First-principles data

With a collision-limit estimate on PBE0-D3(BJ) with Lindemann falloff, we obtain for the gas-phase reaction RuH2(PF3)4 → RuH(PF3)4 + H (remark: not checked against measurements) a log10 of the upper-bound rate coefficient in s⁻¹ (300 °C, 100 Pa N2 buffer gas) of -10.9.